- tetragonal ordered Cs0.5Na0.5Cl [#123]: DFT-PBEsol (remark: doubtful: the cell and its end members may not have kept one structure) ΔE<sub>mix</sub> vs. Fm-3m NaCl and Fm-3m CsCl 153.3 meV/atom